| crystal | symmetry | functional | result |
|---|---|---|---|
| strontium gadolinium oxide (Sr$_3$Gd$_4$O$_9$) | R3, no. 146 | r²SCAN and HSE06 | elastic stiffness C15 2.3 GPa |
| Sr2ScGaO5 | Ima2 | r²SCAN | elastic stiffness C11 191 GPa; elastic stiffness C12 86.2 GPa; elastic stiffness C13 67.8 GPa; elastic stiffness C22 226 GPa; elastic stiffness C23 81.2 GPa; elastic stiffness C33 223 GPa |